Relaxed structures from a DFT study of a Si vacancy near the interface of SiO2 on Si(111)

They can include metastable forms and reference structures, such as a clean host or a free molecule. Learned potentials proposed many of the starting structures, and made any amorphous part.

A periodic cell (H6O85Si181), relaxed in r2SCAN:
272
Lattice="11.5491 0 0 0 13.3358 0 -0.2515 0.7446 30.4363" pbc="T T T"
Si 9.296 3.761 0.444
Si 7.702 0.186 0.636
Si 1.765 3.147 0.665
Si 0.08 6.914 0.702
Si 3.659 6.879 0.723
Si 5.622 10.301 0.683
Si 1.831 10.419 0.728
Si 9.679 10.431 0.669
Si 3.877 0.38 0.77
Si 5.63 3.648 0.811
Si 7.624 6.88 0.825
Si 0.163 1.013 0.991
Si 7.675 9.228 1.337
Si 7.605 2.433 1.404
Si 1.825 5.536 1.466
Si 9.659 5.837 1.473
Si 3.71 9.162 1.49
Si 11.524 9.175 1.468
Si 5.758 12.491 1.504
Si 1.891 12.685 1.507
Si 9.767 12.727 1.47
Si 5.651 5.863 1.575
Si 3.8 2.479 1.745
Si 11.488 2.262 3.592
Si 7.644 9.118 3.738
Si 7.679 2.434 3.802
Si 1.851 5.698 3.821
Si 9.62 5.731 3.828
Si 3.781 9.108 3.84
Si 11.502 9.119 3.822
Si 9.574 12.463 3.809
Si 5.688 5.788 3.905
Si 1.909 12.476 3.856
Si 5.728 12.456 3.857
Si 3.787 2.432 4.038
Si 11.502 4.497 4.531
Si 9.598 1.327 4.63
Si 7.649 4.665 4.583
Si 1.857 7.955 4.585
Si 5.727 8.025 4.612
Si 9.568 7.991 4.57
Si 3.801 11.33 4.638
Si 7.661 11.322 4.587
Si 11.505 11.352 4.597
Si 1.816 1.327 4.695
Si 5.757 1.33 4.664
Si 3.777 4.673 4.704
Si -0.051 4.62 6.912
Si 7.658 4.67 6.95
Si 1.868 7.982 6.944
Si 9.569 7.997 6.948
Si 1.859 1.323 7.039
Si 5.748 1.324 7.013
Si 9.566 1.331 6.983
Si 3.792 4.676 7.036
Si 5.73 8.021 6.975
Si -0.052 11.339 6.958
Si 3.8 11.334 6.997
Si 7.66 11.324 6.956
Si 9.57 3.556 7.747
Si -0.055 6.858 7.713
Si 1.858 10.206 7.74
Si 3.803 0.222 7.793
Si 7.659 0.2 7.776
Si 11.473 0.21 7.794
Si 1.858 3.554 7.785
Si 5.739 3.561 7.756
Si 3.798 6.906 7.765
Si 7.644 6.893 7.758
Si 5.732 10.235 7.774
Si 9.58 10.219 7.757
Si 1.864 3.568 10.133
Si 5.747 3.566 10.104
Si 9.569 3.571 10.098
Si -0.044 6.888 10.088
Si 3.798 6.902 10.117
Si 7.643 6.901 10.131
Si 1.85 10.208 10.098
Si 5.727 10.237 10.133
Si 9.575 10.23 10.128
Si 7.646 13.543 10.128
Si -0.082 13.548 10.15
Si 3.8 13.565 10.158
Si 7.662 2.434 10.886
Si -0.075 2.453 10.891
Si 3.812 2.484 10.887
Si 1.878 5.789 10.916
Si 5.709 5.778 10.911
Si 9.582 5.796 10.885
Si -0.069 9.098 10.931
Si 3.785 9.126 10.883
Si 7.653 9.13 10.923
Si 1.854 12.425 10.885
Si 5.725 12.449 10.949
Si 9.542 12.442 10.967
Si 7.675 2.438 13.236
Si -0.07 2.462 13.236
Si 3.825 2.518 13.237
Si 9.599 5.807 13.237
Si 3.777 9.132 13.227
Si 1.843 12.417 13.232
Si 1.891 5.796 13.284
Si 5.702 5.773 13.275
Si -0.084 9.101 13.317
Si 7.654 9.141 13.288
Si 5.72 12.459 13.315
Si 9.514 12.459 13.342
Si 1.895 1.344 13.85
Si 7.677 4.672 13.939
Si 5.724 1.381 14.022
Si -0.039 4.679 14.038
Si 5.707 8.02 13.963
Si 3.776 11.336 14.04
Si 9.582 1.363 14.123
Si 1.88 8.016 14.068
Si 9.525 7.989 14.138
Si -0.109 11.342 14.069
Si 3.781 4.704 14.193
Si 7.603 11.328 14.206
Si 1.93 1.328 16.136
Si 7.703 4.648 16.255
Si 5.699 8.029 16.284
Si 5.715 1.403 16.365
Si -0.005 4.697 16.391
Si 1.89 8.034 16.428
Si 3.74 11.336 16.39
Si 11.376 11.346 16.429
Si 9.607 1.397 16.519
Si 9.487 7.932 16.536
Si 3.782 4.719 16.647
Si 7.557 11.316 16.633
Si 3.8 13.578 17.05
Si 1.765 10.275 17.125
Si 0.066 13.606 17.076
Si 1.827 3.43 17.172
Si 5.813 3.628 17.17
Si 7.459 6.778 17.17
Si -0.029 6.917 17.181
Si 7.606 13.636 17.173
Si 9.622 3.671 17.25
Si 3.855 7.041 17.329
Si 5.556 10.148 17.29
Si 9.501 10.146 17.331
H 3.748 13.628 18.531
O 6.934 6.454 18.727
O 0.527 13.768 18.663
O 7.398 0.543 18.795
O 1.557 2.958 18.751
O 6.165 3.857 18.779
O 1.624 10.345 18.759
O 9.733 3.916 18.891
O 4.128 7.441 18.936
O 5.225 9.856 18.904
O 9.579 9.927 18.983
Si 0.147 6.847 19.513
Si 1.173 1.611 19.571
Si 6.575 5.159 19.665
H 1.177 5.864 19.924
Si 4.513 8.738 19.87
O 10.219 6.311 20.029
O 7.972 11.663 20.032
O 0.567 8.316 20.122
Si 7.994 13.268 20.148
Si 9.528 4.841 20.218
Si 1.585 9.589 20.179
O 2.467 1.035 20.348
Si 8.904 10.39 20.379
O 9.497 13.794 20.365
O 7.935 4.889 20.5
O 3.113 9.203 20.538
O 0.071 1.939 20.702
O 5.308 5.374 20.665
O 7.974 9.266 21.069
O 5.51 8.516 21.15
O 1.087 10.661 21.278
Si 10.596 0.929 21.442
O 7.131 13.725 21.398
O 10.204 4.214 21.527
O 10.026 10.777 21.459
O 4.702 1.346 21.585
Si 3.108 1.443 21.765
Si 6.684 9.21 22.049
O -0.165 12.957 21.965
Si -0.144 11.344 22.057
O 2.706 2.969 22.151
Si 5.169 5.553 22.268
Si 6.007 0.887 22.399
O 9.957 1.828 22.638
O 1.365 6.918 22.563
O 6.27 10.688 22.579
O 6.614 6.153 22.66
O 3.916 6.493 22.72
Si 10.441 3.372 22.871
H 0.593 7.345 22.939
O 2.566 13.811 22.963
O 5.08 4.162 23.093
O 6.625 2.083 23.273
O 0.423 3.353 23.296
O 5.591 13.049 23.4
Si 1.994 3.421 23.542
O 7.061 8.471 23.463
Si 2.528 6.413 23.574
O -0.039 10.946 23.609
Si 6.031 11.592 23.897
O 2.391 4.881 24.029
Si 6.998 6.949 23.997
Si 6.009 3.31 24.099
O 9.716 4.096 24.105
Si 2.276 0.793 24.541
O 8.41 6.401 24.606
O 2.424 2.39 24.714
O 7.233 4.119 24.736
O 4.806 11.077 24.811
O 7.348 11.716 24.848
O 0.761 13.763 24.948
Si 8.639 4.833 25.017
O 5.78 6.654 25.047
O 2.375 7.222 24.98
Si 0.698 10.673 25.007
O 2.275 10.989 24.957
H 9.879 13.271 25.132
O 5.113 2.819 25.348
O 0.584 9.101 25.311
O 3.347 13.312 25.439
Si 3.55 11.712 25.611
Si 11.129 13.155 25.882
Si 1.472 7.992 26.075
O 0.014 11.602 26.141
Si 7.544 11.953 26.44
O 9.059 4.71 26.577
Si 5.736 6.295 26.63
O 7.508 13.523 26.822
Si 5.154 3.252 26.904
O 0.343 7.164 26.921
O 8.948 11.289 26.895
O 5.832 4.727 27.004
O 7.031 7.089 27.15
O 2.477 8.619 27.182
O 6.371 11.215 27.242
O 3.767 11.434 27.194
O 4.358 6.798 27.275
O 10.96 13.91 27.307
O 3.687 3.281 27.545
O 5.987 2.16 27.743
O 8.549 2.397 27.723
O 10.966 3.233 27.696
Si 9.435 3.727 27.798
O 10.65 9.396 27.82
Si 7.358 1.345 27.936
O 1.592 1.771 27.938
Si 3.746 8.077 28.029
Si 5.028 10.82 28.009
O 9.476 7.073 28.071
Si 10.921 7.802 28.058
O 4.887 9.214 28.079
Si 9.337 10.306 28.116
Si 0.001 1.791 28.195
Si 7.981 7.657 28.291
O 8.099 9.268 28.323
Si 2.767 2.601 28.669
O 9.189 4.439 29.262
O 7.41 0.737 29.43
O 2.08 3.797 29.536
O 0.043 7.595 29.506
O 3.325 7.648 29.517
O 9.518 11.192 29.451
O 5.113 11.365 29.517
O 3.593 1.544 29.595
O 7.295 7.202 29.669
H 1.596 11.121 29.671
O 11.168 1.626 29.761
H 5.263 4.377 29.762

A periodic cell (H6O85Si181), relaxed in r2SCAN:
272
Lattice="11.5491 0 0 0 13.3358 0 -0.2515 0.7446 30.4363" pbc="T T T"
Si 9.69 3.24 0.483
Si 7.503 0.183 0.65
Si 11.141 0.731 0.636
Si 9.604 10.304 0.638
Si 0.015 6.867 0.714
Si 3.698 6.92 0.735
Si 5.621 10.279 0.664
Si 1.765 10.439 0.72
Si 5.697 3.634 0.826
Si 7.695 6.732 0.835
Si 3.729 0.355 0.858
Si 1.938 3.34 1.119
Si 7.649 9.111 1.319
Si 7.647 2.43 1.392
Si 9.711 5.569 1.434
Si 9.492 12.543 1.449
Si 11.489 9.145 1.466
Si 3.688 9.204 1.463
Si 5.623 12.456 1.53
Si 1.652 12.755 1.452
Si 1.861 5.695 1.556
Si 5.667 5.85 1.583
Si 3.943 2.451 1.849
Si 0.277 2.596 3.541
Si 7.692 9.172 3.723
Si 7.774 2.485 3.766
Si 9.683 5.774 3.796
Si -0.022 9.172 3.819
Si 3.827 9.194 3.819
Si 9.605 12.539 3.795
Si 1.874 12.567 3.814
Si 1.94 5.831 3.898
Si 5.756 5.849 3.912
Si 5.749 12.508 3.872
Si 3.946 2.495 4.123
Si 9.799 1.469 4.436
Si 0.04 4.682 4.633
Si 7.721 4.713 4.576
Si 9.602 8.031 4.555
Si 1.913 8.074 4.609
Si 5.769 8.098 4.601
Si -0.031 11.408 4.591
Si 3.795 11.419 4.607
Si 7.694 11.386 4.585
Si 1.944 1.412 4.701
Si 5.896 1.37 4.701
Si 3.858 4.75 4.74
Si 9.687 1.42 6.858
Si 7.71 4.722 6.941
Si 9.606 8.045 6.937
Si 7.695 11.381 6.947
Si 1.919 1.387 7.043
Si 5.827 1.371 7.033
Si 0.01 4.709 6.984
Si 1.913 8.06 6.963
Si 5.77 8.083 6.964
Si -0.028 11.395 6.952
Si 3.816 11.399 6.975
Si 3.852 4.738 7.064
Si 7.771 0.272 7.724
Si 9.624 3.609 7.735
Si -0.012 6.945 7.739
Si 7.681 6.945 7.749
Si 1.886 10.277 7.749
Si 9.609 10.267 7.749
Si -0.021 0.272 7.773
Si 3.862 0.279 7.788
Si 1.918 3.613 7.806
Si 5.799 3.612 7.764
Si 3.843 6.973 7.774
Si 5.756 10.3 7.755
Si -0.044 0.263 10.136
Si 7.718 0.262 10.09
Si 1.906 3.611 10.148
Si 5.79 3.61 10.108
Si 9.608 3.612 10.09
Si -0.011 6.948 10.105
Si 7.674 6.948 10.122
Si 3.834 6.955 10.121
Si 1.876 10.263 10.104
Si 5.755 10.288 10.117
Si 9.604 10.275 10.121
Si 3.841 0.276 10.151
Si -0.04 2.496 10.892
Si 3.856 2.526 10.891
Si 7.705 2.477 10.884
Si 1.911 5.836 10.915
Si 5.743 5.823 10.909
Si 9.612 5.841 10.877
Si -0.044 9.152 10.942
Si 3.814 9.178 10.88
Si 7.679 9.176 10.911
Si 1.891 12.478 10.883
Si 5.778 12.504 10.913
Si 9.587 12.486 10.961
Si -0.049 2.494 13.238
Si 3.856 2.549 13.238
Si 7.703 2.471 13.235
Si 9.617 5.847 13.231
Si 3.797 9.168 13.221
Si 1.867 12.457 13.23
Si 1.912 5.828 13.277
Si 5.725 5.807 13.27
Si -0.069 9.141 13.323
Si 7.674 9.178 13.279
Si 5.751 12.5 13.285
Si 9.542 12.494 13.338
Si 1.921 1.381 13.85
Si 7.699 4.707 13.939
Si 5.755 1.41 14.022
Si -0.025 4.713 14.027
Si 5.727 8.055 13.951
Si 3.806 11.374 14.024
Si 9.602 1.393 14.13
Si 1.895 8.046 14.054
Si 9.539 8.025 14.148
Si -0.084 11.379 14.074
Si 3.802 4.736 14.182
Si 7.62 11.366 14.187
Si 1.942 1.352 16.135
Si 7.71 4.667 16.255
Si 5.702 8.045 16.268
Si 5.732 1.414 16.366
Si -0.011 4.719 16.378
Si 1.888 8.04 16.408
Si 3.753 11.352 16.375
Si 11.386 11.367 16.434
Si 9.611 1.409 16.529
Si 3.787 4.732 16.629
Si 9.481 7.96 16.556
Si 7.548 11.343 16.611
Si 3.812 13.592 17.041
Si 1.778 10.278 17.1
Si 0.077 13.626 17.072
Si 1.821 3.459 17.158
Si 5.816 3.64 17.154
Si 7.447 6.793 17.178
Si -0.033 6.931 17.183
Si 7.61 13.647 17.205
Si 9.625 3.681 17.252
Si 3.855 7.047 17.299
Si 5.56 10.153 17.286
Si 9.484 10.191 17.323
H 3.772 13.63 18.522
O 0.546 0.46 18.656
O 1.52 3.009 18.738
O 6.885 6.463 18.724
O 1.672 10.304 18.734
O 7.396 0.523 18.83
O 6.161 3.856 18.764
O 9.729 3.909 18.894
O 4.124 7.425 18.908
O 5.243 9.835 18.899
O 9.503 10.048 18.977
Si 0.169 6.817 19.515
Si 1.188 1.647 19.554
Si 6.547 5.158 19.66
H 1.209 5.835 19.899
Si 4.533 8.703 19.854
O 10.253 6.273 20.059
O 0.597 8.286 20.116
Si 9.513 4.825 20.227
Si 1.619 9.555 20.156
O 7.899 11.717 20.232
Si 7.991 13.329 20.221
O 2.528 1.107 20.277
O 9.53 13.782 20.349
Si 8.86 10.427 20.412
O 7.918 4.915 20.479
O 3.143 9.173 20.538
O 0.111 1.926 20.722
O 5.277 5.321 20.67
O 5.532 8.429 21.121
O 7.978 9.237 21.052
O 1.112 10.644 21.225
Si 10.636 0.893 21.431
O 7.208 0.638 21.455
O 10.117 4.156 21.549
O 10.035 10.743 21.453
O 4.737 1.455 21.571
Si 3.136 1.485 21.715
O -0.129 12.91 21.925
Si 6.696 9.119 22.036
Si -0.12 11.297 22.017
O 2.628 2.964 22.159
Si 5.127 5.466 22.277
Si 5.978 0.907 22.437
O 1.327 6.805 22.62
O 6.263 10.572 22.591
O 9.998 1.754 22.651
O 6.572 6.046 22.683
O 3.88 6.412 22.736
Si 10.372 3.323 22.895
O 2.637 13.772 22.855
H 0.554 7.226 23.003
O 5.028 4.071 23.095
O 5.527 12.916 23.199
O 0.348 3.444 23.335
O 7.077 8.364 23.437
O 0.003 10.844 23.548
O 6.415 1.945 23.584
Si 1.921 3.383 23.563
Si 2.511 6.327 23.621
Si 6.001 11.537 23.851
Si 6.965 6.859 24.005
O 9.548 3.932 24.126
O 2.401 4.799 24.109
Si 5.83 3.281 24.253
Si 2.24 0.683 24.413
O 8.366 6.295 24.61
O 2.288 2.272 24.681
O 0.725 13.547 24.665
O 4.788 11.038 24.787
O 7.298 11.747 24.819
O 7.088 4.064 24.865
H 9.827 13.08 24.904
O 2.379 7.153 25.02
Si 0.695 10.553 24.962
O 2.276 10.85 24.98
Si 8.535 4.733 25.06
O 5.744 6.594 25.062
O 0.547 8.986 25.268
O 3.283 13.231 25.362
O 4.826 2.999 25.494
Si 3.527 11.645 25.592
Si 11.089 13.018 25.636
Si 1.448 7.926 26.088
O -0.032 11.499 26.05
Si 7.477 11.926 26.425
O 8.984 4.671 26.609
Si 5.695 6.302 26.662
O 0.328 7.102 26.947
O 8.898 11.287 26.885
O 7.339 13.477 26.855
O 10.995 13.896 26.974
Si 4.972 3.34 27.075
O 6.998 7.106 27.141
O 5.755 4.763 27.154
O 2.415 8.611 27.2
O 6.34 11.092 27.184
O 3.759 11.435 27.185
O 4.312 6.841 27.26
O 10.888 3.141 27.571
O 8.426 2.342 27.658
O 5.83 2.159 27.76
Si 9.366 3.639 27.791
O 10.615 9.354 27.771
Si 7.207 1.339 27.935
O 3.558 3.453 27.869
Si -0.07 1.694 27.991
O 1.533 1.814 27.996
Si 5.008 10.812 28.014
O 9.455 7.028 28.074
Si 10.895 7.766 28.061
Si 3.683 8.08 28.056
Si 9.309 10.274 28.081
O 4.805 9.223 28.17
Si 7.965 7.621 28.294
O 8.082 9.233 28.323
Si 2.593 2.639 28.889
O 9.235 4.253 29.289
O 7.275 0.762 29.44
O 10.923 1.259 29.445
O 9.511 11.139 29.429
O 0.013 7.599 29.518
O 3.274 7.603 29.535
O 5.162 11.411 29.499
O 3.492 1.558 29.698
O 7.288 7.147 29.665
H 1.542 11.145 29.662
H 5.239 4.372 29.79
O 1.729 3.597 29.941

A periodic cell (H6O85Si181, charge -1, net moment 1 μB), relaxed in r2SCAN:
272
Lattice="11.5491 0 0 0 13.3358 0 -0.2515 0.7446 30.4363" pbc="T T T"
Si 1.961 3.475 0.399
Si 7.781 0.137 0.724
Si 3.729 0.287 0.728
Si 1.815 10.255 0.738
Si 5.633 10.259 0.729
Si 9.606 10.276 0.737
Si 0.043 6.819 0.784
Si 3.803 6.93 0.751
Si 5.718 3.513 0.855
Si 7.704 6.694 0.877
Si 1.944 5.664 1.445
Si 7.641 9.067 1.365
Si 1.668 12.523 1.355
Si 3.732 9.146 1.549
Si 11.474 9.069 1.505
Si 5.721 12.495 1.457
Si 9.826 12.511 1.458
Si 7.684 2.348 1.591
Si 3.725 2.433 1.647
Si 9.916 3.218 1.583
Si 9.698 5.627 1.617
Si 5.686 5.749 1.58
Si 11.151 2.573 3.69
Si 1.772 12.495 3.716
Si 1.819 5.737 3.825
Si 7.564 9.149 3.763
Si 5.633 12.477 3.822
Si 9.504 12.457 3.787
Si 7.49 2.413 3.93
Si 5.636 5.799 3.916
Si 9.526 5.852 3.94
Si 3.712 9.147 3.885
Si 11.43 9.131 3.854
Si 3.634 2.474 3.951
Si 1.611 1.395 4.492
Si 7.58 4.681 4.642
Si 1.793 7.983 4.606
Si 5.655 8.045 4.633
Si 9.475 8.077 4.648
Si 3.681 11.4 4.608
Si 7.57 11.365 4.586
Si 11.43 11.373 4.601
Si 5.555 1.33 4.685
Si 9.424 1.315 4.674
Si 3.716 4.688 4.703
Si 11.412 4.695 4.676
Si 1.713 1.37 6.907
Si 5.613 1.342 7.023
Si 9.474 1.343 7.013
Si 3.719 4.69 7.036
Si 7.575 4.699 6.993
Si 11.432 4.693 7.016
Si 1.801 8.007 6.963
Si 5.657 8.04 6.991
Si 9.49 8.045 7.008
Si 7.57 11.348 6.954
Si 3.71 11.375 6.974
Si 11.425 11.359 6.96
Si 1.789 10.235 7.744
Si 7.545 0.224 7.771
Si 11.393 0.233 7.786
Si 3.655 0.264 7.76
Si 1.788 3.565 7.781
Si 5.656 3.577 7.774
Si 9.493 3.579 7.766
Si 3.727 6.921 7.772
Si 7.568 6.922 7.796
Si 11.424 6.924 7.774
Si 5.641 10.266 7.768
Si 9.498 10.267 7.78
Si 3.7 0.261 10.138
Si 1.805 3.577 10.132
Si 5.676 3.585 10.119
Si 9.504 3.591 10.113
Si 3.736 6.919 10.121
Si 11.446 6.925 10.131
Si 1.79 10.232 10.102
Si 5.655 10.262 10.127
Si 9.509 10.264 10.144
Si 7.564 13.567 10.12
Si 11.405 13.573 10.145
Si 7.577 6.926 10.159
Si 3.747 2.503 10.905
Si 7.595 2.453 10.891
Si 11.415 2.473 10.897
Si 1.822 5.801 10.92
Si 5.642 5.797 10.926
Si 9.521 5.817 10.899
Si 3.724 9.144 10.885
Si 11.42 9.134 10.949
Si 7.584 9.161 10.93
Si 1.782 12.446 10.895
Si 5.639 12.479 10.93
Si 9.471 12.476 10.961
Si 7.622 2.453 13.239
Si 11.433 2.48 13.24
Si 9.553 5.82 13.244
Si 3.732 9.146 13.227
Si 1.789 12.435 13.237
Si 3.775 2.536 13.254
Si 1.851 5.807 13.286
Si 5.646 5.791 13.287
Si 11.421 9.124 13.326
Si 7.602 9.163 13.292
Si 5.664 12.482 13.302
Si 9.461 12.483 13.335
Si 1.847 1.361 13.861
Si 7.625 4.689 13.934
Si 5.676 1.397 14.032
Si -0.078 4.696 14.043
Si 5.661 8.038 13.977
Si 3.728 11.353 14.029
Si 9.535 1.382 14.122
Si 1.839 8.028 14.066
Si 9.481 8.005 14.13
Si 11.386 11.364 14.067
Si 3.735 4.72 14.219
Si 7.552 11.351 14.202
Si 1.897 1.34 16.144
Si 7.664 4.663 16.243
Si 5.676 8.045 16.299
Si 5.685 1.416 16.375
Si -0.023 4.71 16.395
Si 1.874 8.042 16.424
Si 3.717 11.349 16.373
Si 11.344 11.358 16.421
Si 9.576 1.412 16.513
Si 9.467 7.937 16.52
Si 7.538 11.33 16.635
Si 3.752 4.734 16.684
Si 3.77 13.585 17.048
Si 1.744 10.286 17.092
Si 0.031 13.612 17.074
Si 1.798 3.431 17.199
Si 5.79 3.642 17.187
Si 9.591 3.691 17.219
Si 7.446 6.791 17.168
Si -0.047 6.935 17.181
Si 7.58 13.65 17.176
Si 9.486 10.141 17.325
Si 5.535 10.173 17.288
Si 3.84 7.066 17.361
H 3.719 13.617 18.529
O 6.954 6.462 18.735
O 1.615 10.352 18.724
O 0.487 13.752 18.664
O 7.392 0.553 18.803
O 1.526 2.936 18.773
O 6.174 3.868 18.791
O 9.695 3.951 18.853
O 5.204 9.907 18.907
O 4.126 7.489 18.963
O 9.599 9.869 18.972
Si 0.124 6.888 19.515
Si 1.156 1.575 19.58
Si 6.589 5.171 19.675
H 1.149 5.904 19.941
Si 4.498 8.8 19.889
O 8.02 11.634 19.935
O 10.189 6.351 20.01
O 0.552 8.353 20.131
Si 8.004 13.23 20.127
Si 9.531 4.864 20.19
Si 1.566 9.63 20.157
O 2.456 0.974 20.328
Si 8.92 10.361 20.357
O 9.49 13.783 20.379
O 7.944 4.896 20.524
O 3.09 9.253 20.542
O 0.079 1.883 20.736
O 5.315 5.408 20.658
O 7.962 9.273 21.064
O 5.482 8.632 21.189
O 1.071 10.747 21.207
O 10.299 4.205 21.427
O 7.123 13.57 21.398
Si 10.565 0.919 21.48
O 4.71 1.216 21.543
O 10.021 10.756 21.456
Si 3.122 1.355 21.742
O 2.768 2.891 22.13
Si 6.691 9.29 22.072
Si -0.155 11.331 22.065
O 11.303 12.946 22.071
Si 5.177 5.595 22.261
Si 6.039 0.858 22.369
O 9.918 1.877 22.624
O 6.604 6.241 22.639
O 6.382 10.793 22.613
O 3.903 6.501 22.713
O 1.348 6.941 22.661
Si 10.492 3.4 22.802
O 2.569 13.733 22.941
O 6.696 2.152 23.055
O 5.118 4.203 23.08
H 0.628 7.407 23.093
O 0.466 3.268 23.236
Si 2.031 3.349 23.507
O 7.041 8.544 23.484
O 5.676 13.131 23.509
Si 2.54 6.371 23.604
O 0.035 10.822 23.574
Si 6.112 3.317 23.989
O 9.82 4.264 23.967
O 2.414 4.816 23.97
Si 6.991 7.012 23.992
Si 6.131 11.659 23.964
Si 2.303 0.721 24.526
O 7.346 4.128 24.604
O 8.417 6.473 24.566
O 2.452 2.32 24.683
O 4.903 11.07 24.827
Si 8.714 4.905 24.915
O 2.365 10.896 24.922
O 7.427 11.804 24.935
O 5.788 6.692 25.045
Si 0.792 10.544 24.964
O 0.805 13.661 24.959
O 2.445 7.087 25.06
O 5.289 2.717 25.235
H 9.947 13.162 25.204
O 0.682 8.972 25.268
O 3.384 13.251 25.414
Si 3.611 11.658 25.606
Si 11.214 12.992 25.91
Si 1.547 7.908 26.126
O 0.092 11.438 26.104
O 9.183 4.739 26.448
Si 7.668 12.033 26.53
Si 5.771 6.261 26.616
Si 5.306 3.172 26.79
O 11.051 2.904 26.94
O 5.897 4.679 26.87
O 9.014 11.234 26.939
O 7.837 13.595 26.921
O 0.416 7.121 26.997
O 7.071 7.015 27.159
O 2.562 8.587 27.186
O 3.815 11.403 27.19
O 4.417 6.74 27.327
O 6.428 11.414 27.34
O 3.835 3.135 27.387
O 11.161 13.651 27.392
Si 9.78 3.719 27.544
O 6.165 2.135 27.655
O 1.721 1.787 27.816
Si 0.127 1.751 27.915
O 8.671 2.603 27.91
O 5.028 9.204 27.908
O 10.68 9.335 27.868
Si 7.566 1.438 28.01
O 9.501 7.019 28.029
Si 3.864 8.087 28.018
Si 5.097 10.82 28.006
Si 10.944 7.738 28.108
Si 9.353 10.23 28.161
Si 8.014 7.585 28.304
O 8.099 9.199 28.3
Si 2.906 2.59 28.567
O 10.31 4.426 28.92
O 2.382 3.933 29.328
O 7.511 0.841 29.498
O 11.218 2.07 29.451
O 3.483 7.772 29.539
O 9.474 11.087 29.513
O 3.602 1.512 29.561
O -0.005 7.513 29.577
O 5.078 11.231 29.55
O 7.378 7.111 29.694
H 1.583 10.873 29.685
H 5.431 4.265 29.799
Si 11.009 3.555 30.173
